{"compound": "iridium (Ir)", "space_group": "Fm-3m", "system": "freestanding 0.96-nm-thick (100)-oriented thin film, 5-monolayer film, J ∥ [011], 300 K", "method": "PBEsol on rescaled r2SCAN geometries", "remark": "not checked against measurements", "ballistic-limit G/W [G₀/nm]": 21.0, "Sharvin conductance per unit cross section G_Sh/A [×10¹⁵ S/m²]": 1.70, "bulk-normalized ballistic conductance per area": 0.832, "electrical conductivity normalized to the bulk value for the same constant relaxation time": 0.703}